Simulation summary

r2SCAN predicts that Gd₃S₇Sc₂ [No. 12] has a net magnetic moment of 0.58 μB/atom.
r²SCAN+rVV10 predicts that AgCsTe₂ [No. 129] has a net magnetic moment of 0.00 μB/atom.
PBE gives AsP₂Y₄ [No. 10] a net magnetic moment of 0.00 μB/atom.
HSE06 predicts that Au₃Cs₃Sb₂ [No. 166] has a net magnetic moment of 0.00 μB/atom.
r²SCAN+rVV10 gives SrMgSnF6 [Pmn21] a net magnetic moment of 0.00 μB/atom.
r2SCAN predicts that Li₄Mg₂O₉Os₂ [No. 12] has a net magnetic moment of 0.35 μB/atom.
PBE gives mercuric selenide [No. 181] a net magnetic moment of 0.00 μB/atom.
r2SCAN gives LaRhZn₂ [No. 63] a net magnetic moment of 0.00 μB/atom.